amorphous SiO2 with 4.1 OH per nm², band of the Si-O stretch of OH bonded to Si (mixed with the bend of OH bonded to Si; motion of the slab's own bonds; the highest in wavenumber of 3 such; one mode per cell) at the reacting site after the step O-H* + SiMe3Cl → O-SiMe3* + HCl, 1.5 nm² cell
functional: rev-vdW-DF2
remark: such values missed their lab check in r2SCAN+rVV10; one small patch, and a learned potential made the glass; the product may have lower forms
harmonic wavenumber: 1041 cm-1